Simulation summary

Formula; Space group; Method; DOS within ~0.2 eV of E_F [states/eV per atom]
orthorhombic NiB; No. 62; TPSS; 0.387